* CuPtTe3 in R3m: PBE with spin-orbit coupling average spin-splitting energy ΔE at EF in PBE 82 meV